Simulation summary

gaseous Mo(allyl)(CO)⁺, cation of: (allyl)(carbonyl)molybdenum | ωB97M-V//ωB97X-D3(BJ) (remark: a ground state's spin is unsure) | spin multiplicity of the ground state 5
gaseous Nb(OH)4⁻, anion of: tetrahydroxoniobium | ωB97M-V//ωB97X-D3(BJ) | spin multiplicity of the ground state 1
gaseous TiCpF⁻, anion of: (cyclopentadienyl)fluorotitanium | ωB97M-V//ωB97X-D3(BJ) (remark: a ground state's spin is unsure) | spin multiplicity of the ground state 4
gaseous Al(OH)2⁻, anion of: dihydroxoaluminium | ωB97M-V//ωB97X-D3(BJ) | spin multiplicity of the ground state 1
gaseous Rh(NMe2)3⁻, anion of: tris(dimethylamido)rhodium | ωB97M-V//ωB97X-D3(BJ) | spin multiplicity of the ground state 2
gaseous YCl, name: yttrium monochloride | ωB97M-V//ωB97X-D3(BJ) | spin multiplicity of the ground state 1
gaseous Ta(NMe2)2, name: bis(dimethylamido)tantalum | ωB97M-V//ωB97X-D3(BJ) | spin multiplicity of the ground state 2
gaseous Zr(NH2)(NMe2), name: amido(dimethylamido)zirconium | ωB97M-V//ωB97X-D3(BJ) (remark: a ground state's spin is unsure; spin-contaminated) | spin multiplicity of the ground state 1